1. a Si vacancy near the interface of nitrided SiO2 on Si0.75Ge0.25(110) strained to Si, 2.7 Å into the Si0.75Ge0.25 from interface 1, at a site bonded to 2 Ge + 2 Si: HSE06 (remark: one site in one model; one charge is only metastable; this method missed its lab check) E$_{t}$ − E$_{v}$ (-1/-2), Si$_{0.75}$Ge$_{0.25}$ 0.91 eV, distance below the Si$_{0.75}$Ge$_{0.25}$ CBM of the Fermi level at which charge states -1 and -2 have equal formation energy -0.01 eV, E(-1/-2) − E$_{V}$, with E$_{V}$ of amorphous SiO$_{2}$ 4.68 eV, E$_{C}$ − E$_{t}$ (-1/-2, a-SiO$_{2}$) 2.79 eV